Computed values

crystal  symmetry  system  functional  remark  result  experiment
Tl4SnSe3S  P-1, no. 2  -  r²SCAN  -  density 6.93 g/cm³; energy above competing phases 6 meV/atom; cohesive energy 2.96 eV/atom  -
NH4Br3  Pnma, no. 62  species: Br N2  r²SCAN+D4  -  energy to give off solid Br 0.09 eV per Br atom; mass that the first step gives off as Br 62.0 %; energy to give off N2 3.31 eV per molecule; mass that the first step gives off as N2 3.6 %  -
RbRuClF4  Ima2, no. 46  -  r²SCAN  -  largest atomic moment 1.11 μB; magnetisation 0.00 T; lead of parallel spins over the best other order -3 meV per magnetic atom  -
Cu3Co3O8  C2221  -  r²SCAN, by a search for non-collinear orders  -  net moment with spins free to turn 0.01 μB per formula unit  -
Mg2CdBi2  R3m  -  r²SCAN  -  energy of formation -0.2 eV/atom  -
RbV3(SO4)2(OH)6  R-3m, no. 166  -  r²SCAN+U  the magnetic order is undecided  net moment 0.2 μB/atom  -
La2HfO4Cl2  I4/mmm, no. 139  -  HSE  -  computed least direct gap 5.86 eV; density 6.23 g/cm³; energy above competing phases 143 meV/atom  -
K3Fe5O10  Cm  -  r²SCAN  -  volume 13 Å³/atom  -
LaReO4(SO4)  I-4m2  -  r²SCAN  -  volume 17 Å³/atom  -
KPrSiS4  P21  -  HSEsol  -  density 3.15 g/cm³; energy above competing phases -51 meV/atom  KPrSiS4 (monoclinic): density 3.161 g/cm³ (single crystal, X-ray density)
Ce2Ir6B3  Pmm2  -  GGA-PBE  -  net moment 0.1 μB/atom  -
HfVBr6  P-31m, no. 162  -  r²SCAN+rVV10  -  energy of formation -1.5 eV/atom  -